DFT results

Calculations on Rb₂WClF₆ (space group P1, No. 1) with r2SCAN+U yield an other spins edge below the valence band top of 0.26 eV and an other spins edge above the conduction band bottom of 0.47 eV.

Calculations on C11H7Br2N5O6 (space group P-1) with r2SCAN+rVV10 yield an electron mass (at 22° from [11−1]) of 4.5 m_e and an electron mass (at 6° from [1−11]) of 11 m_e.

Calculations on Ca₆Rh₂N (space group P2₁/c, No. 14) with r2SCAN meta-GGA (remark: metallic, and in good metals electrons carry most of the heat) yield a bulk over shear modulus of 2.15, a longitudinal sound speed of 4.44 km/s, a transverse sound speed of 2.38 km/s, a mean sound speed of 2.66 km/s, a Debye temperature of 270 K and a minimum lattice thermal conductivity of 0.60 W/(m K).

Calculations on Cu₄AuZn (space group P2₁/m, No. 11) with r2SCAN meta-GGA yield a colour CIELAB (L*) of 88, a colour CIELAB (a*) of 2, a colour CIELAB (b*) of 9 and a colour CIELAB (C*) of 9.

With r2SCAN shifted to the HSE06 gap with spin–orbit coupling, we obtain for Ba₂ThCd₂Sb₄ (space group C2/m, No. 12) a calculated onset above band gap of 0.25 eV, an onset of direct absorption at 10 per μm of 1.42 eV, a direct absorption at 589 nm of 28 per μm and an efficiency of an ideal solar cell 0.5 μm thick by direct absorption of 2.2 %.

With r2SCAN meta-GGA, we obtain for Ca₅ScMg₆ (space group Immm, No. 71) a colour CIELAB (L*) of 81, a colour CIELAB (a*) of 0.00, a colour CIELAB (b*) of 5 and a colour CIELAB (C*) of 5.

With r2SCAN meta-GGA, we obtain for V₂Ni₅Pt₅ (space group C2/m, No. 12) an elastic constant (C44) of 132 GPa, an elastic constant (C55) of 123 GPa, an elastic constant (C66) of 133 GPa, an elastic constant (C15) of -1.5 GPa, an elastic constant (C25) of 9.0 GPa and an elastic constant (C35) of -13.4 GPa.

Calculations on AuScSnS₃ (space group Cmcm, No. 63) with r2SCAN meta-GGA yield an electron density of states mass of 1.8 m_e, an effective density of conduction states at 300 K of 5.9e+19 per cm³, a distance to the next conduction band of 0.00 eV, a hole mass of 0.42 m_e, a hole density of states mass of 0.75 m_e and an effective density of valence states at 300 K of 1.6e+19 per cm³.